Task: estimate the r²SCAN result for PdIn14Ge6S28 (011) (P1).
Answer: surface energy σ 0.2 J/m^2

Task: estimate the r2SCAN+D4 result for scandium diiodide (01-13) (P-3m1).
Answer: surface energy σ 0.1 J/m^2

Q: What does r²SCAN give for the (103) surface of LaRu2ZnP (P4/nmm)?
A: The surface energy σ is 1.5 J/m^2.

Q: What does r²SCAN give for the (101) surface of FeGa (P4/mmm)?
A: The surface energy σ is 1.2 J/m^2.

Task: estimate the r²SCAN result for Hf2TaOs (210) (Fm-3m).
Answer: surface energy σ 2.1 J/m^2

Task: estimate the r²SCAN result for AgPSe (010) (Pnma).
Answer: surface energy σ 0.3 J/m^2

Task: estimate the r2SCAN+rVV10 result for Rb2Na (11-22) (P63/mmc) (remark: perhaps lowered by a distortion).
Answer: surface energy σ 0.1 J/m^2

Q: What does r2SCAN+rVV10 give for the (20-21) surface of Cd4(BH4)I7 (P3m1)?
A: The surface energy σ is 0.2 J/m^2.

Task: estimate the r2SCAN+rVV10 result for Rb2SrB3CN2 (001) (P1).
Answer: surface energy σ 0.2 J/m^2

Task: estimate the r2SCAN+rVV10 result for LiAlZr6I12 (31-42) (R-3).
Answer: surface energy σ 0.3 J/m^2

Task: estimate the r2SCAN+rVV10 result for the (111) surface of In3AsSe3 (Pmm2).
Answer: surface energy σ 0.5 J/m^2

Task: estimate the r²SCAN result for KCu2PaSe4 (10-1) (C2/m).
Answer: surface energy σ 0.2 J/m^2

Task: estimate the r²SCAN result for PbCu4Au3O12 (100) (P2).
Answer: surface energy σ 1.1 J/m^2

Task: estimate the r²SCAN result for the (100) surface of Ti4CuAu3 (Pmma).
Answer: surface energy σ 1.7 J/m^2

Q: What does r²SCAN give for SrZn2P2 (0001) (P-3m1)?
A: The surface energy σ is 0.6 J/m^2.

Q: What does r²SCAN give for TiTa5C2N (201) (Cm)?
A: The surface energy σ is 2.5 J/m^2.

Q: What does r2SCAN+rVV10 give for HgIn6Te4 (1-10) (P-1) (remark: perhaps lowered by a distortion)?
A: The surface energy σ is 0.4 J/m^2.

Task: estimate the r2SCAN+rVV10 result for the (3-1-21) surface of Sr6MgTh6F30 (R-3).
Answer: surface energy σ 0.7 J/m^2

Q: What does r²SCAN give for the (103) surface of NiCu2Au5 (P4/mmm)?
A: The surface energy σ is 1.2 J/m^2.

Q: What does r2SCAN+rVV10 give for the (0001) surface of ArXe35 (P-6m2)?
A: The surface energy σ is 0.1 J/m^2.

Task: estimate the r²SCAN result for Sc5Zr2Ta3Os10 (116) (I4/mmm).
Answer: surface energy σ 3.0 J/m^2

Task: estimate the r²SCAN result for the (101) surface of Ca2Ti4O7 (I4/mmm).
Answer: surface energy σ 1.0 J/m^2

Task: estimate the r²SCAN result for PbTi3O7 (0001) (R-3).
Answer: surface energy σ 0.1 J/m^2

Q: What does r²SCAN give for CoPt (0001) (P63/mmc)?
A: The surface energy σ is 1.2 J/m^2.

Task: estimate the r²SCAN result for cubic perovskite SrNbO3 (110).
Answer: surface energy σ 1.5 J/m^2

Task: estimate the r²SCAN result for Zn2Al (11-20) (P-3m1).
Answer: surface energy σ 0.8 J/m^2

Task: estimate the r²SCAN result for HfTaN3 (111) (Ibca).
Answer: surface energy σ 1.4 J/m^2

Q: What does r2SCAN+rVV10 give for GaSiTe (0001) (R-3m)?
A: The surface energy σ is 0.1 J/m^2.

Q: What does r²SCAN give for IrGe2 (001) (P2/m)?
A: The surface energy σ is 1.1 J/m^2.

Q: What does r2SCAN+rVV10 give for the (102) surface of CdZn3As2Cl2 (Pmc21)?
A: The surface energy σ is 0.5 J/m^2.

Task: estimate the r²SCAN result for Sn5Te6 (0001) (R-3m).
Answer: surface energy σ 0.1 J/m^2

Task: estimate the r2SCAN+rVV10 result for NiIrGe2 (111) (Pmn21) (without spin polarization).
Answer: surface energy σ 2.0 J/m^2